A neutral La self-interstitial in CaLa3Te4 [P63/mmc, hexagonal] (cell size N_atoms = 64) was studied in HSE06, where its density of states within about 0.4 eV of the Fermi level equals 0.508 states/eV per atom.

Within HSE06+D3, a sheet of MgGa2Te4 [R-3m] (1 layer) is found to have an electron affinity of 4.01 eV.

A neutral Au-site vacancy (site 3 of 3) in AgAu3Sr2 [Cm, monoclinic] (cell size N_atoms = 24) was studied in HSE06, where its density of states within about 0.4 eV of the Fermi level equals 0.285 states/eV per atom.

A neutral F-site vacancy in AgF6Te [Fm-3m, cubic] (32-atom cell, μi = μi(pure element)) was studied in r²SCAN, where its formation energy equals 1.78 eV.

Ga3InSSe3 [Pm, monoclinic] was studied in r2SCAN+D3(BJ), where its mean spacing of the layers equals 8.096 Å.

Ag9AuSn4 [P1] (far pair) was studied in r2SCAN+SOC, where its density of states within about 0.4 eV of the Fermi level equals 0.297 states/eV per atom.

Within r²SCAN, Nb substituting for Ta (10-fold site) in Ta2RuSi2 [C2/m] (1 in 12) is found to have a density of states within about 0.4 eV of the Fermi level of 0.434 states/eV per atom.

A neutral Co-site vacancy in Co2Ga2Sr [I4/mmm, tetragonal] (cell size N_atoms = 25) was studied in r²SCAN, where its mean outward shift of the defect site's first shell of neighbours equals -0.311 Å and its largest shift of a host atom equals 0.386 Å.